PBE+D3(BJ) predicts that the magnesium tin oxide MgSnO₂ (P4mm, #99) (at 4 GPa) has a volume per atom of 15.3 Å³/atom.
SevenNet-l3i5 (machine-learned potential) gives Ge₇Sn₃ (Imm2, #44) a volume per atom of 26.9 Å³/atom.